Computed values

With r2SCAN meta-GGA, we obtain for intermetallic CaMgPdGa2 in Imm2, orthorhombic an absorptive part of the interband relative permittivity at 0.5 eV of 54, an absorptive part of the interband relative permittivity at 0.75 eV of 25, an absorptive part of the interband relative permittivity at 1 eV of 20, an absorptive part of the interband relative permittivity at 1.25 eV of 22, an absorptive part of the interband relative permittivity at 1.5 eV of 24 and an absorptive part of the interband relative permittivity at 2 eV of 14.
Calculations on Ba2Au2SnAs in P-6m2 with r2SCAN meta-GGA yield an E_f of -0.92 eV/atom.
Calculations on intermetallic Hf3FeAl12 in P4/mmm, tetragonal with r2SCAN meta-GGA yield an ω_p of 3.52 eV, a root-mean-square Fermi velocity of 4.98 ×10⁵ m/s, a product of resistivity and mean free path of 21.6 ×10⁻¹⁶ Ω m², a minimum plasma energy ħω_p of 2.85 eV, a maximum Drude plasma frequency of 3.81 eV and a resistivity–mean free path product along the best axis of 19.1 ×10⁻¹⁶ Ω m².
Calculations on SnCs3PSe7 in P-1, triclinic with r²SCAN+rVV10 yield an average volume of cesium atoms by Bader partitioning of 38.9 Å³, an average volume of tin atoms by Bader partitioning of 20.7 Å³, an average volume of phosphorus atoms by Bader partitioning of 15.1 Å³ and an average volume of selenium atoms by Bader partitioning of 37.7 Å³.
Calculations on C18H13BrSe in P-1, triclinic with r²SCAN+rVV10 yield a m_h* at 19° from [1−1−1] of 10 m_0, a hole effective mass at 19 degrees from the direction perpendicular to the bc plane of 32 m_0 and a m_h* at 12° from [1−11] of 39 m_0.
With r²SCAN+rVV10, we obtain for AuNb2S4 (gold niobium sulfide) in P3m1, trigonal a density of states at the Fermi energy including spin-orbit interaction of 0.38 per eV per atom.
Calculations on intermetallic HfNiCuAl in P-6m2, hexagonal with r2SCAN meta-GGA yield a CIELAB lightness of 73, a CIELAB red-green coordinate a* of 0.00, a CIE b* of -1 and a CIELAB chroma C* of 1.
Calculations on CaAuSi (calcium gold silicide) in P63/mmc, hexagonal with r2SCAN meta-GGA yield an average volume of calcium atoms by Bader partitioning of 13.9 Å³, an average volume of gold atoms by Bader partitioning of 30.2 Å³ and an average volume of silicon atoms by Bader partitioning of 21.6 Å³.
With HSE06 hybrid DFT, we obtain for FrLiMoO4 in F-43m a calculated E_g^dir of 5.94 eV and a calculated electronic band gap E_g with SOC included of 5.94 eV.
With r2SCAN meta-GGA, we obtain for intermetallic Ag4Zn5Sn in Immm, orthorhombic a Sn 5p orbital occupancy per atom of 3.4 and a centre of gravity of the occupied Sn 5p states with respect to the Fermi energy of -2.79 eV.
Calculations on intermetallic MgHfPt in Pnma, orthorhombic with r2SCAN meta-GGA yield a Hf 5d PDOS at E_F (states/eV/Hf atom) of 0.72 and a Pt 5d PDOS at E_F (states/eV/Pt atom) of 0.14.
With r2SCAN meta-GGA, we obtain for MgAg4P2 (magnesium silver phosphide) in R-3m, rhombohedral an E_f of -0.02 eV/atom.
Calculations on C22H18O8 in P-1, triclinic with r²SCAN+rVV10 shifted to the HSE06 gap yield a direct absorption onset at α = 1 μm⁻¹ of 3.61 eV, a calculated absorption onset relative to the band gap of 0.03 eV, a direct absorption onset at α = 10 μm⁻¹ of 3.95 eV, an absorption coefficient at 589 nm from direct transitions of 0.00 per μm and an ideal solar cell efficiency for a 0.5 μm thick absorber with direct absorption only of 0.8 %.
With r2SCAN meta-GGA, we obtain for intermetallic La3Ni4 in Immm, orthorhombic an elastic modulus c11 of 92.1 GPa, an elastic modulus c12 of 53.0 GPa, an elastic modulus c13 of 48.5 GPa, an elastic modulus c22 of 87.5 GPa, an elastic modulus c23 of 61.0 GPa and an elastic modulus c33 of 64.2 GPa.
With r²SCAN+U, we obtain for MnTiB2O6 in R-3, rhombohedral an elastic modulus c15 of 0.4 GPa.
Calculations on SnRb2Br5Cl in I4mm, tetragonal with r²SCAN + spin-orbit coupling yield a spin-orbit split-off energy of 0.29 eV, a VB spin splitting of 0.00 meV, a spin splitting of the conduction band of 0.00 meV and a conduction band spin splitting parameter α_c of 0.05 eV Å.